First-principles data

compound & symmetry & system & method & energy released on O$_2$ uptake [eV per molecule] & gravimetric O$_2$ uptake in the first step [%] \\
\hline
Hf$_9$AlSi$_4$ & #69 & species: O2 & r2SCAN & 11.06 & 0.6 \\